DFT results

With GLLB-SC, we obtain for ordered Cd0.75Zn0.25Se (space group Cm) ((010) plane strained biaxially by +2%) a hole eff. mass (directional harmonic avg.) of 0.275 m₀.